{"compound": "Pt₄Te", "space_group": "#114", "method": "MS-PBEl", "remark": "doubtful: the average over energy may be far from the value at the Fermi level itself, and can even change the other way", "density of states within about 0.2 eV of the Fermi level [states/eV per atom]": 0.517}
{"compound": "GaNiTa", "space_group": "#189", "system": "+1% biaxial strain parallel to (0001)", "method": "DFT (PBEsol)", "density of states within about 0.2 eV of the Fermi level [states/eV per atom]": 0.499, "energy relative to the unstrained cell [meV/atom]": 1.847, "mean in-plane stress, positive in tension [GPa]": 2.100}
{"compound": "GePdPt", "space_group": "#186", "system": "+2.4% biaxial strain parallel to (0001)", "method": "SCAN", "density of states within about 0.2 eV of the Fermi level [states/eV per atom]": 0.368}
{"compound": "C₅NbSi₃Ti", "space_group": "#156", "system": "uniaxial strain ε = +0.5% along [0001]", "method": "optB88-vdW", "density of states within about 0.2 eV of the Fermi level [states/eV per atom]": 0.311}
{"compound": "CoIr₂Zr₄", "space_group": "#166", "system": "at p = 4 GPa", "method": "DFT (PBEsol)", "density of states within about 0.2 eV of the Fermi level [states/eV per atom]": 0.742, "spin polarisation near the Fermi level [%]": 18.99, "largest spin moment on one atom [μB]": 0.869}
{"compound": "CrFeV₂", "space_group": "#225", "method": "DFT (r2SCAN)", "density of states within about 0.2 eV of the Fermi level [states/eV per atom]": 0.334, "mean Fermi velocity [10⁵ m/s]": 3.466}
{"compound": "Si₄Ta₂TiZr", "space_group": "#6", "system": "lattice fixed to that of Hf₂ZrTiSi₄", "method": "MS2", "density of states within about 0.2 eV of the Fermi level [states/eV per atom]": 0.510}
{"compound": "CoCu₅Pt", "space_group": "#160", "system": "+1.2% biaxial strain parallel to (0001)", "method": "DFT (PBEsol)", "density of states within about 0.2 eV of the Fermi level [states/eV per atom]": 0.540, "spin polarisation near the Fermi level [%]": -36.73, "largest spin moment on one atom [μB]": 1.626, "mean in-plane stress, positive in tension [GPa]": 4.400}
{"compound": "C₄Hf₅O", "space_group": "#166", "system": "uniaxial strain ε = -1% along [112̄0]", "method": "SOGGA", "density of states within about 0.2 eV of the Fermi level [states/eV per atom]": 0.273}
{"compound": "ordered Sn₀.₃₇₅Ge₀.₂₅Si₀.₃₇₅", "space_group": "#156", "system": "at p = 1 GPa", "method": "hybrid DFT (HSE06)", "density of states within about 0.2 eV of the Fermi level [states/eV per atom]": 0.114}
{"compound": "CrPt₆Ru₂", "space_group": "#12", "system": "lattice fixed to that of CrRu₂Rh₆", "method": "DFT (LDA)", "density of states within about 0.2 eV of the Fermi level [states/eV per atom]": 1.123}
{"compound": "YRu3Si2", "space_group": "P6/mmm", "system": "+2% biaxial strain in the (10-10) plane, other dimensions held", "method": "optB88-vdW", "remark": "doubtful", "density of states within about 0.2 eV of the Fermi level [states/eV per atom]": 0.989}